DFT results

Task: estimate the r2SCAN result for La₂O₂(O₂) in C2/m.
Answer: F_vib(50 K) 53 meV atom⁻¹, F_vib(100 K) 51 meV atom⁻¹, F_vib(200 K) 40 meV atom⁻¹, F_vib(298 K) 20 meV atom⁻¹, F_vib(600 K) -81 meV atom⁻¹ and F_vib(1000 K) -271 meV atom⁻¹

Task: estimate the r2SCAN result for SrHfN2 in P4/nmm.
Answer: static k value 23.2

Task: estimate the r2SCAN and HSE06 result for Sr2CuTeO6 in I4/m.
Answer: static k value 14.3

Q: What does r2SCAN give for Al₆C₃N₂ in R3̄m?
A: The rms thermal displacement of Al atoms parallel to c at 298 K is 0.059 angstrom, the rms displacement of Al perpendicular to c at 298 K is 0.062 angstrom, the rms thermal displacement of C atoms parallel to c at 298 K is 0.062 angstrom, the rms displacement of C perpendicular to c at 298 K is 0.060 angstrom, the rms thermal displacement of N atoms parallel to c at 298 K is 0.058 angstrom and the rms displacement of N perpendicular to c at 298 K is 0.066 angstrom.